Crystal; Symmetry; System; Functional; Remark; Result
K1 Sc1 Te2; #166; -; MS1; -; E_f -1.36 eV atom⁻¹
FeCuGa2; P4/mmm; -; PBEsol+DMFT; -; "largest long-lived d-shell local moment in the paramagnetic state 1.077 μ_B; maximum instantaneous local moment of a d shell 1.924 μ_B; quasiparticle mass enhancement 2.755"
Cu5 Si4 W1; #123; -; DFT (PBEsol); without LO-TO splitting; highest Γ-point phonon frequency 335 1/cm
Ba1 K2 O7 Ta2; #139; -; SevenNet-0 (machine-learned potential); -; average volume per atom 15.2 Å³/atom
C2 Co1 Ni1; #6; -; RPA@PBEsol; doubtful: it includes the strain energy of another functional's geometry; E_f 0.66 eV atom⁻¹
As2 In3 Sb1; #71; +3% biaxial strain in the (001) plane; DFT (PBEsol); -; average volume per atom 24.9 Å³/atom
C8 Si6 Ta1 V1; #6; -3% uniaxial strain along [100]; PBEsol+DMFT; -; theoretical electronic band gap 0.00 eV
Cs8 S1 Se1 Te2; #10; -; PET-OMat-S (machine-learned potential); without LO-TO splitting; highest Γ-point phonon frequency 124 1/cm
ThSi2-type YSi2; #141; +1% biaxial strain in the (110) plane, other dimensions held; vdW-DF3-opt2; -; "density of states within about 0.2 eV of the Fermi energy 0.374 states/eV per atom; energy relative to the unstrained structure 2.377 meV/atom; half-trace of the in-plane stress tensor (compression negative) 2.037 GPa"
C1 N1 Ti1 Zr1; #160; -0.8% uniaxial strain along [1-100]; DFT (PBEsol); -; theoretical electronic band gap 0.00 eV
Ga2 O6 Si1 Zn1; #187; at 8 GPa; HSE06 hybrid DFT; -; theoretical minimum direct band gap 0.384 eV
Bi1 Mg1 Zr1; #129; -; DFT (PBEsol); -; lowest zone-center optical phonon frequency (negative if imaginary) 64.95 1/cm